Calculated properties

Formula & Symmetry & Case & Theory & Remark & Result \\
\hline
Li$_2$MnSnSe$_4$ & I$\bar{4}$, tetragonal & +1.5% isotropic strain within the (001) plane & PBEsol+U+SOC & - & maximum site-projected spin moment 4.569 μB; maximum absolute m$_{orb}$ over all atomic sites 0.006 μB \\
CuMoO$_4$-III & P$\bar{1}$, triclinic & - & HSE12 & not the ground state & maximum site-projected spin moment 0.801 μB \\
cubic MnZrF6 & Fm-3m & +1% biaxial strain in the (001) plane, other dimensions held & PBE0 & - & maximum site-projected spin moment 4.489 μB; total energy per atom referenced to zero strain 2.018 meV/atom; average in-plane stress (tensile positive) 1.778 GPa \\
Y$_3$MoO$_6$ & R$\bar{3}$, rhombohedral & - & PBEsol+SOC & - & maximum site-projected spin moment 0.033 μB \\